According to PBE0-D3(BJ), gaseous Fe(nacnac)3 (nacnac: N,N'-dimethyl-2,4-pentanediiminato) (remark: a ground state's spin is unsure) has an energy of the sextet relative to the doublet of -11.5 kJ/mol and an energy of the quartet relative to the doublet of 32.6 kJ/mol. According to PBE0-D3(BJ), gaseous Mn(EtCp)2 (remark: a ground state's spin is unsure) has an energy of the sextet relative to the doublet of -19.6 kJ/mol. At the ωB97M(2)//PBE0-D3(BJ) level, gaseous Mn(C5Me5)2 shows an energy of the sextet relative to the doublet of 173.7 kJ/mol. At the ωB97M-V//PBE0-D3(BJ) level, gaseous Fe(triaz)3 (triaz: 1,3-diisopropyltriazenido) (remark: a ground state's spin is unsure) shows an energy of the sextet relative to the doublet of 19.3 kJ/mol and an energy of the quartet relative to the doublet of 53.6 kJ/mol.